At the HSE06 on r2SCAN geometries level, an O atom (bonded to 3 Ga; 3.85 Å from the defect) at interstitial H (charge +1; as a hydroxyl; nearest metals Ga at 2.4 Å, Ga at 2.5 Å, Ga at 2.6 Å, Ga at 2.6 Å and Ga at 2.7 Å) in am-Ga2O3 (remark: such values missed their lab check; a learned potential made the glass) shows a quadrupole coupling C_Q of ¹⁷O of 4.86 MHz.